Simulation summary

Task: estimate the r²SCAN result for La₂O(CN₂)₂ (C2/c, #15).
Answer: electronic permittivity by r2SCAN 4.33

Task: estimate the r²SCAN result for ScAlO₃ (P6₃/mmc, #194).
Answer: electronic permittivity by r2SCAN 3.76

Task: estimate the r²SCAN result for LuInGa₂O₆ (P31m, #157).
Answer: electronic permittivity by r2SCAN 4.04

Q: What does r²SCAN give for InO(OH) (Pmn2₁, #31)?
A: The electronic permittivity by r2SCAN is 3.84.

Q: What does r²SCAN give for KSnH₃ (Cm, #8)?
A: The electronic permittivity by r2SCAN is 3.53.

Q: What does r²SCAN give for LiBa2(BO3)F2 (Pmc21)?
A: The electronic permittivity by r2SCAN is 2.95.

Task: estimate the r²SCAN result for CsLaTe₂ (R3̄m, #166).
Answer: electronic permittivity by r2SCAN 5.51

Q: What does r²SCAN give for La₂TeF₄ (R3̄m, #166)?
A: The electronic permittivity by r2SCAN is 4.65.